Computed values

Formula	Space group	System	Functional	Remark	Result
CoSi2	-	A-type step on the (111) surface, fluorite structure, unreconstructed, terrace ending in a whole Si-Co-Si layer, one layer high, from the vicinal (113) surface with terraces 5.4 Å wide, second lowest-energy edge termination in PBEsol at midway chemical potentials, whose least coordinated atom is Si with 5 neighbours, stoichiometric, for the Co atom with 5 neighbours within 2.76 Å	PBEsol	-	atomic shift from the bulk-truncated position perpendicular to the vicinal plane (positive toward the vacuum) -0.01 Å; average change from bulk in the lengths of bonds to neighboring atoms -1.0 %; mean energy of the filled d states (EF set to zero) -1.73 eV
RuAl	Pm-3m	step along [010] on the Al-ended (100) surface, unreconstructed, one layer high, from the vicinal (301) surface with terraces 8.9 Å wide, second lowest-energy edge termination in PBEsol at midway chemical potentials, whose least coordinated atom is Al with 8 neighbours, with 0.5 fewer Al atoms per period than the crystal and its terraces would have, mean over the Ru atoms with 13 neighbours within 3.09 Å	PBEsol	-	atomic shift from the bulk-truncated position perpendicular to the vicinal plane (positive toward the vacuum) 0.06 Å; average change from bulk in the lengths of bonds to neighboring atoms -0.4 %; mean energy of the filled d states (EF set to zero) -2.33 eV
Mo	Im-3m	kink in the step along [001] on the (110) surface, unreconstructed, from the vicinal (10 5 -1) surface with kinks 7.8 Å apart and terraces 6.6 Å wide, mean over the Mo atoms with 11 neighbours within 3.25 Å	PBEsol	-	atomic shift from the bulk-truncated position perpendicular to the vicinal plane (positive toward the vacuum) -0.04 Å; average change from bulk in the lengths of bonds to neighboring atoms -0.3 %; mean energy of the filled d states (EF set to zero) -2.27 eV
cubic TaC (100)	Fm-3m	15.6 Å slab, relaxed in the 1×1 cell, cut between atomic planes 2.23 Å apart, with Ta and C outermost on both sides, for the Ta atom 2.36 Å below the outermost atom	r²SCAN	-	outward relaxation relative to the bulk-terminated position -0.09 Å; in-plane shift Δr∥ from the bulk lattice site 0.00 Å; Bader charge 1.85 e; minimum Ta-C distance 2.179 Å
cubic NbC (111)	Fm-3m	15.5 Å slab, relaxed in the 1×1 cell, cut between atomic planes 1.29 Å apart, with C outermost on one side and Nb on the other, on the side cut with Nb outermost, for the Nb atom 2.44 Å below the outermost atom	r²SCAN	-	outward relaxation relative to the bulk-terminated position 0.03 Å; in-plane shift Δr∥ from the bulk lattice site 0.00 Å; Bader charge 1.74 e; minimum Nb-C distance 2.25 Å
hexagonal Co	P63/mmc	non-close-packed step running along [1-100] on the (0001) surface, unreconstructed, one layer high, from the vicinal (11-28) surface with terraces 4.9 Å wide, mean of two alternating steps, mean over the Co atoms with 10 neighbours within 2.92 Å	PBEsol	-	atomic shift from the bulk-truncated position perpendicular to the vicinal plane (positive toward the vacuum) 0.04 Å; average change from bulk in the lengths of bonds to neighboring atoms -0.3 %; mean energy of the filled d states (EF set to zero) -2.09 eV; atomic moment μat 1.65 μ_B
NiSi2	-	B-steps, running along a close-packed direction with triangular microfacets, on the (111) surface, fluorite structure, unreconstructed, terrace ending in a whole Si-Ni-Si layer, one layer high, from the vicinal (221) surface with terraces 11.0 Å wide, lowest-energy edge termination in PBEsol at midway chemical potentials, whose least coordinated atom is Ni with 6 neighbours, stoichiometric, for the Ni atom with 6 neighbours within 2.80 Å	PBEsol	-	atomic shift from the bulk-truncated position perpendicular to the vicinal plane (positive toward the vacuum) -0.19 Å; average change from bulk in the lengths of bonds to neighboring atoms -1.7 %; mean energy of the filled d states (EF set to zero) -2.94 eV
orthorhombic TiSi2 (100)	Fddd	C54 structure, axes b < a < c, 16.5 Å slab, relaxed in the 1×1 cell, cut between atomic planes 0.62 Å apart, with Si outermost on both sides, for the Ti atom 0.62 Å below the outermost atom	r²SCAN	r2SCAN probably overstates the clean faces' magnetism	outward relaxation relative to the bulk-terminated position -0.06 Å; in-plane shift Δr∥ from the bulk lattice site 0.10 Å; Bader charge 1.24 e; minimum Ti-Si distance 2.545 Å; atomic moment μat 0.28 μ_B
hexagonal TaN (11-22)	P-6m2	WC-type structure, 15.4 Å slab, relaxed in the 1×1 cell, cut between atomic planes 1.03 Å apart, with Ta and N outermost on both sides, for the N atom 2.01 Å below the outermost atom	r²SCAN	-	outward relaxation relative to the bulk-terminated position 0.01 Å; in-plane shift Δr∥ from the bulk lattice site 0.04 Å; Bader charge -1.61 e; minimum N-Ta distance 2.176 Å
Rh	Fm-3m	B step (close-packed, with a triangular microfacet) on the (111) surface, unreconstructed, one layer high, from the vicinal (553) surface with terraces 10.0 Å wide, for the Rh atom with 7 neighbours within 3.20 Å	PBEsol	-	atomic shift from the bulk-truncated position perpendicular to the vicinal plane (positive toward the vacuum) -0.11 Å; average change from bulk in the lengths of bonds to neighboring atoms -1.9 %; mean energy of the filled d states (EF set to zero) -2.34 eV
tetragonal MoSi2 (001)	I4/mmm	C11b structure, 15.6 Å slab, relaxed in the 1×1 cell, cut between atomic planes 1.33 Å apart, with Si outermost on both sides, for the Si atom 2.49 Å below the outermost atom	r²SCAN	-	outward relaxation relative to the bulk-terminated position -0.02 Å; in-plane shift Δr∥ from the bulk lattice site 0.00 Å; Bader charge -0.03 e; nearest-neighbor Si-Si distance 2.486 Å
HfO2	P21/c	(010) surface, baddeleyite structure, axes a < b < c, β = 100°, 15.5 Å slab, relaxed in the 1×1 cell, cut between atomic planes 0.08 Å apart, with O outermost on both sides, for the Hf atom 1.06 Å below the outermost atom	r²SCAN	may depend on the slab's thickness; the slab may have begun to change phase, so it may depend on the thickness	outward displacement relative to the bulk-terminated position, lower of 2 distinct values -0.39 Å; outward displacement from the bulk site (the higher of its 2 distinct values) 0.05 Å; lateral displacement from the bulk site (the lower of its 2 distinct values) 0.17 Å; lateral displacement from the bulk site (the higher of its 2 distinct values) 0.37 Å; Bader charge (lower of 2 distinct values) 2.60 e; Bader atomic charge (maximum of 2 unique values) 2.62 e
hexagonal Ru	P63/mmc	step along the [-12-10] direction, of the type produced by an offcut toward (0001), on the (10-11)-oriented surface, unreconstructed, terrace ending in a close pair of planes, one layer high, from the vicinal (20-23) surface with terraces 10.8 Å wide, second lowest-energy edge termination in PBEsol, whose least coordinated atom is Ru with 7 neighbours, for the Ru atom with 11 neighbours within 3.15 Å	PBEsol	-	atomic shift from the bulk-truncated position perpendicular to the vicinal plane (positive toward the vacuum) 0.04 Å; average change from bulk in the lengths of bonds to neighboring atoms -0.6 %; mean energy of the filled d states (EF set to zero) -3.13 eV
cubic Al	Fm-3m	non-close-packed step running along [11-2] on the (111) surface, unreconstructed, one layer high, from the vicinal (243) surface with terraces 8.5 Å wide, for the Al atom with 8 neighbours within 3.41 Å	PBEsol	-	atomic shift from the bulk-truncated position perpendicular to the vicinal plane (positive toward the vacuum) -0.02 Å; average change from bulk in the lengths of bonds to neighboring atoms -0.6 %
hexagonal ZnO (10-10)	P63mc	wurtzite structure, 19.6 Å slab, relaxed in the 1×1 cell, cut between atomic planes 1.87 Å apart, with Zn and O outermost on both sides, for the Zn atom 0.32 Å below the outermost atom	r²SCAN	-	outward relaxation relative to the bulk-terminated position -0.34 Å; in-plane shift Δr∥ from the bulk lattice site 0.21 Å; Bader charge 1.22 e; minimum Zn-O distance 1.845 Å
Al3Sc	Pm-3m	(110) surface, L12 structure, 17.3 Å slab, relaxed in the 1×1 cell, cut between atomic planes 1.44 Å apart, with Al and Sc outermost on one side and Al on the other, on the side cut with Al outermost, for the Sc atom 1.42 Å below the outermost atom	r²SCAN	-	outward relaxation relative to the bulk-terminated position -0.02 Å; in-plane shift Δr∥ from the bulk lattice site 0.00 Å; Bader charge 1.26 e; minimum Sc-Al distance 2.844 Å
TiN	Fm-3m	A step (close-packed, with a square microfacet) on the N-ended (111) surface, unreconstructed, one layer high, from the vicinal (223) surface with terraces 12.0 Å wide, second lowest-energy edge termination in PBEsol at midway chemical potentials, whose least coordinated atom is Ti with 3 neighbours, with 1.3 fewer N atoms per period than the crystal and its terraces would have, for the N atom with 5 neighbours within 2.53 Å	PBEsol	-	atomic shift from the bulk-truncated position perpendicular to the vicinal plane (positive toward the vacuum) -0.02 Å; average change from bulk in the lengths of bonds to neighboring atoms -1.8 %
cubic Ir (211)	Fm-3m	15.7 Å slab, relaxed in the 1×1 cell, cut between atomic planes 0.78 Å apart, for the Ir atom 2.22 Å below the outermost atom	r²SCAN	-	outward relaxation relative to the bulk-terminated position -0.02 Å; in-plane shift Δr∥ from the bulk lattice site 0.02 Å; Bader charge 0.06 e; nearest-neighbor Ir-Ir distance 2.605 Å
hexagonal AlN (11-20)	P63mc	wurtzite structure, 18.6 Å slab, relaxed in the 1×1 cell, cut between atomic planes 1.55 Å apart, with Al and N outermost on both sides, for the Al atom 1.49 Å below the outermost atom	r²SCAN	-	outward relaxation relative to the bulk-terminated position 0.05 Å; in-plane shift Δr∥ from the bulk lattice site 0.01 Å; Bader charge 2.41 e; minimum Al-N distance 1.85 Å
cubic NiAl	Pm-3m	[1-10] step on the (110) surface, unreconstructed, one layer high, from the vicinal (4 4 -1) surface with terraces 11.4 Å wide, lowest-energy edge termination in PBEsol at midway chemical potentials, whose least coordinated atom is Al with 7 neighbours, with 0.5 more Al atoms per period than the crystal and its terraces would have, for the Al atom with 13 neighbours within 2.98 Å	PBEsol	-	atomic shift from the bulk-truncated position perpendicular to the vicinal plane (positive toward the vacuum) 0.08 Å; average change from bulk in the lengths of bonds to neighboring atoms 0.1 %
Al2O3	R-3c	(0001) surface, corundum-type structure, 17.3 Å slab, relaxed in the 1×1 cell, cut between atomic planes 0.48 Å apart, with Al outermost on both sides, for the Al atom 1.28 Å below the outermost atom	r²SCAN	-	outward relaxation relative to the bulk-terminated position 0.19 Å; in-plane shift Δr∥ from the bulk lattice site 0.00 Å; Bader charge 2.52 e; minimum Al-O distance 1.886 Å
tetragonal TaAl3 (110)	I4/mmm	D022 structure, 16.3 Å slab, relaxed in the 1×1 cell, cut between atomic planes 1.36 Å apart, with Al outermost on one side and Ta and Al on the other, on the side cut with Ta and Al outermost, for the Al atom 1.28 Å below the outermost atom	r²SCAN	-	outward relaxation relative to the bulk-terminated position 0.09 Å; in-plane shift Δr∥ from the bulk lattice site 0.01 Å; Bader charge 0.40 e; minimum Al-Ta distance 2.713 Å
cubic Cu	Fm-3m	[1-12] step on the (110) surface, unreconstructed, one layer high, from the vicinal (11 9 -1) surface with terraces 10.3 Å wide, for the Cu atom with 6 neighbours within 3.03 Å	PBEsol	-	atomic shift from the bulk-truncated position perpendicular to the vicinal plane (positive toward the vacuum) -0.16 Å; average change from bulk in the lengths of bonds to neighboring atoms -2.9 %; mean energy of the filled d states (EF set to zero) -2.31 eV
trigonal Ni2Al3 (0001)	P-3m1	D513 structure, 19.4 Å slab, relaxed in the 1×1 cell, cut between atomic planes 1.44 Å apart, with Al outermost on both sides, for the Ni atom 2.39 Å below the outermost atom	r²SCAN	-	outward relaxation relative to the bulk-terminated position -0.03 Å; in-plane shift Δr∥ from the bulk lattice site 0.00 Å; Bader charge -2.61 e; minimum Ni-Al distance 2.39 Å
cubic NaCl (110)	Fm-3m	15.8 Å slab, relaxed in the 1×1 cell, cut between atomic planes 1.98 Å apart, with Na and Cl outermost on both sides, for the Na atom 0.17 Å below the outermost atom	r²SCAN	-	outward relaxation relative to the bulk-terminated position -0.18 Å; in-plane shift Δr∥ from the bulk lattice site 0.00 Å; Bader charge 0.89 e; minimum Na-Cl distance 2.69 Å
cubic Si (210)	Fd-3m	18.2 Å slab, relaxed in the 1×1 cell, cut between atomic planes 0.61 Å apart, for the Si atom 1.04 Å below the outermost atom	r²SCAN	-	outward relaxation relative to the bulk-terminated position 0.05 Å; in-plane shift Δr∥ from the bulk lattice site 0.30 Å; Bader charge -0.04 e; nearest-neighbor Si-Si distance 2.348 Å
SiC	P63mc	(01-12) surface, 4H polytype, 16.5 Å slab, relaxed in the 1×1 cell, a cut that shares one atomic plane's atoms between the two sides, with C outermost on both sides, on one of the slab's two faces, for the outermost C atom	r²SCAN	may depend on the slab's thickness	outward displacement relative to the bulk-terminated position, lower of 2 distinct values -0.41 Å; outward displacement from the bulk site (the higher of its 2 distinct values) -0.03 Å; lateral displacement from the bulk site (the lower of its 2 distinct values) 0.12 Å; lateral displacement from the bulk site (the higher of its 2 distinct values) 0.81 Å; Bader charge (lower of 2 distinct values) -2.62 e; Bader atomic charge (maximum of 2 unique values) -1.42 e
RhAl	Pm-3m	(110) surface, 16.8 Å slab, relaxed in the 1×1 cell, cut between atomic planes 2.10 Å apart, with Rh and Al outermost on both sides, for the Al atom 2.14 Å below the outermost atom	r²SCAN	-	outward relaxation relative to the bulk-terminated position 0.03 Å; in-plane shift Δr∥ from the bulk lattice site 0.00 Å; Bader charge 2.08 e; minimum Al-Rh distance 2.477 Å
cubic PtAl2 (100)	Fm-3m	fluorite-type structure, 17.7 Å slab, relaxed in the 1×1 cell, cut between atomic planes 1.47 Å apart, with Pt outermost on one side and Al on the other, on the side cut with Al outermost, for the Pt atom 1.29 Å below the outermost atom	r²SCAN	-	outward relaxation relative to the bulk-terminated position 0.11 Å; in-plane shift Δr∥ from the bulk lattice site 0.00 Å; Bader charge -4.42 e; minimum Pt-Al distance 2.451 Å
Ag	Fm-3m	A step (close-packed, with a square microfacet) on the (111) surface, unreconstructed, one layer high, from the vicinal (557) surface with terraces 14.1 Å wide, for the Ag atom with 7 neighbours within 3.44 Å	PBEsol	-	atomic shift from the bulk-truncated position perpendicular to the vicinal plane (positive toward the vacuum) -0.13 Å; average change from bulk in the lengths of bonds to neighboring atoms -1.6 %; mean energy of the filled d states (EF set to zero) -4.04 eV
Ta	Im-3m	step along [1-10] on the (110) surface, unreconstructed, one layer high, from the vicinal (7 7 -2) surface with terraces 11.5 Å wide, for the Ta atom with 9 neighbours within 3.41 Å	PBEsol	-	atomic shift from the bulk-truncated position perpendicular to the vicinal plane (positive toward the vacuum) -0.14 Å; average change from bulk in the lengths of bonds to neighboring atoms -2.1 %; mean energy of the filled d states (EF set to zero) -1.55 eV
WSi2	-	[3-31] step on the (110) surface, C11b structure, unreconstructed, one layer high, from the vicinal (3 2 -3) surface with terraces 5.7 Å wide, for the W atom with 9 neighbours within 3.13 Å	PBEsol	-	atomic shift from the bulk-truncated position perpendicular to the vicinal plane (positive toward the vacuum) -0.03 Å; average change from bulk in the lengths of bonds to neighboring atoms -0.4 %; mean energy of the filled d states (EF set to zero) -2.66 eV